First-principles data

r2SCAN+U, with Eu²⁺ and U = 5 eV run on rhombohedral EuCN2 (No. 166) finished: lowest-lying empty 4f level position calculated with r2SCAN + Hubbard U = 11.9 eV, highest filled 4f level in r2SCAN+U = 1.4 eV
r2SCAN+U, with Eu²⁺ and U = 5 eV run on tetragonal EuSO4 (No. 82) finished: lowest-lying empty 4f level position calculated with r2SCAN + Hubbard U = 13.3 eV, highest filled 4f level in r2SCAN+U = 2.3 eV
r2SCAN+U, with Eu²⁺ and U = 5 eV run on monoclinic Eu2SiO4 (No. 4) finished: lowest-lying empty 4f level position calculated with r2SCAN + Hubbard U = 12.8 eV, highest filled 4f level in r2SCAN+U = 2.4 eV
r2SCAN+U, with Eu²⁺ and U = 5 eV run on orthorhombic EuRuGa2 (No. 63) finished: lowest-lying empty 4f level position calculated with r2SCAN + Hubbard U = 8.9 eV, highest filled 4f level in r2SCAN+U = -1.2 eV
r2SCAN+U, with Eu²⁺ and U = 5 eV run on monoclinic Eu2BeH6 (No. 5) finished: lowest-lying empty 4f level position calculated with r2SCAN + Hubbard U = 11.1 eV, highest filled 4f level in r2SCAN+U = 0.7 eV
r2SCAN+U, with Eu²⁺ and U = 5 eV run on Eu3(PO4)2 (P-3) finished: lowest-lying empty 4f level position calculated with r2SCAN + Hubbard U = 12.8 eV, highest filled 4f level in r2SCAN+U = 2.4 eV
r2SCAN+U, with Eu²⁺ and U = 5 eV run on EuTa2O6 (P-31m) finished: lowest-lying empty 4f level position calculated with r2SCAN + Hubbard U = 13.4 eV, highest filled 4f level in r2SCAN+U = 2.8 eV
r2SCAN+U, with Eu²⁺ and U = 5 eV run on LiEuBr3 (Pnma) finished: lowest-lying empty 4f level position calculated with r2SCAN + Hubbard U = 11.4 eV, highest filled 4f level in r2SCAN+U = 0.8 eV
r2SCAN+U, with Eu²⁺ and U = 5 eV run on cubic NaEu2ReH6 (No. 225) finished: lowest-lying empty 4f level position calculated with r2SCAN + Hubbard U = 9.6 eV, highest filled 4f level in r2SCAN+U = -1.0 eV
r2SCAN+U, with Eu²⁺ and U = 5 eV run on hexagonal EuAlO(BO3) (No. 174) finished: lowest-lying empty 4f level position calculated with r2SCAN + Hubbard U = 12.5 eV, highest filled 4f level in r2SCAN+U = 1.9 eV
r2SCAN+U, with Eu²⁺ and U = 5 eV run on orthorhombic EuZrS3 (No. 62) finished: lowest-lying empty 4f level position calculated with r2SCAN + Hubbard U = 10.5 eV, highest filled 4f level in r2SCAN+U = 0.4 eV
r2SCAN+U, with Eu²⁺ and U = 5 eV run on monoclinic SrEu(SO3)2 (No. 6) finished: lowest-lying empty 4f level position calculated with r2SCAN + Hubbard U = 12.4 eV, highest filled 4f level in r2SCAN+U = 1.6 eV
r2SCAN+U, with Eu²⁺ and U = 5 eV run on orthorhombic CsEuF3 (No. 62) finished: lowest-lying empty 4f level position calculated with r2SCAN + Hubbard U = 15.2 eV, highest filled 4f level in r2SCAN+U = 4.7 eV
r2SCAN+U, with Eu²⁺ and U = 5 eV run on triclinic EuB2O2F4 (No. 1) finished: lowest-lying empty 4f level position calculated with r2SCAN + Hubbard U = 13.1 eV, highest filled 4f level in r2SCAN+U = 2.2 eV
r2SCAN+U, with Eu²⁺ and U = 5 eV run on EuSiB2O6 (P1) finished: lowest-lying empty 4f level position calculated with r2SCAN + Hubbard U = 12.8 eV, highest filled 4f level in r2SCAN+U = 2.2 eV
r2SCAN+U, with Eu²⁺ and U = 5 eV run on monoclinic Eu2GeSe4 (No. 4) finished: lowest-lying empty 4f level position calculated with r2SCAN + Hubbard U = 9.9 eV, highest filled 4f level in r2SCAN+U = -0.3 eV
r2SCAN+U, with Eu²⁺ and U = 5 eV run on Li2EuSiO4 (I-42m) finished: lowest-lying empty 4f level position calculated with r2SCAN + Hubbard U = 12.9 eV, highest filled 4f level in r2SCAN+U = 2.6 eV
r2SCAN+U, with Eu²⁺ and U = 5 eV run on matlockite-type EuBrF finished: lowest-lying empty 4f level position calculated with r2SCAN + Hubbard U = 12.5 eV, highest filled 4f level in r2SCAN+U = 1.9 eV
r2SCAN+U, with Eu²⁺ and U = 5 eV run on trigonal Eu2TeCl2 (No. 164) finished: lowest-lying empty 4f level position calculated with r2SCAN + Hubbard U = 9.7 eV, highest filled 4f level in r2SCAN+U = -0.5 eV
r2SCAN+U, with Eu²⁺ and U = 5 eV run on tetragonal EuBeSiO4 (No. 82) finished: lowest-lying empty 4f level position calculated with r2SCAN + Hubbard U = 12.9 eV, highest filled 4f level in r2SCAN+U = 2.4 eV
r2SCAN+U, with Eu²⁺ and U = 5 eV run on rhombohedral EuTeS3 (No. 161) finished: lowest-lying empty 4f level position calculated with r2SCAN + Hubbard U = 10.1 eV, highest filled 4f level in r2SCAN+U = -0.1 eV
r2SCAN+U, with Eu²⁺ and U = 5 eV run on trigonal Eu2BrF3 (No. 164) finished: lowest-lying empty 4f level position calculated with r2SCAN + Hubbard U = 13.4 eV, highest filled 4f level in r2SCAN+U = 2.8 eV
r2SCAN+U, with Eu²⁺ and U = 5 eV run on monoclinic Eu2HfO4 (No. 14) finished: lowest-lying empty 4f level position calculated with r2SCAN + Hubbard U = 12.9 eV, highest filled 4f level in r2SCAN+U = 2.3 eV
r2SCAN+U, with Eu²⁺ and U = 5 eV run on EuPd2Ga (Cmcm) finished: lowest-lying empty 4f level position calculated with r2SCAN + Hubbard U = 8.9 eV, highest filled 4f level in r2SCAN+U = -1.4 eV
r2SCAN+U, with Eu²⁺ and U = 5 eV run on EuBrCl (Pnma) finished: lowest-lying empty 4f level position calculated with r2SCAN + Hubbard U = 11.5 eV, highest filled 4f level in r2SCAN+U = 1.1 eV
r2SCAN+U, with Eu²⁺ and U = 5 eV run on EuIrGa2 (Cmcm) finished: lowest-lying empty 4f level position calculated with r2SCAN + Hubbard U = 8.9 eV, highest filled 4f level in r2SCAN+U = -1.3 eV
r2SCAN+U, with Eu²⁺ and U = 5 eV run on trigonal NaEuGaF6 (No. 143) finished: lowest-lying empty 4f level position calculated with r2SCAN + Hubbard U = 15.3 eV, highest filled 4f level in r2SCAN+U = 4.4 eV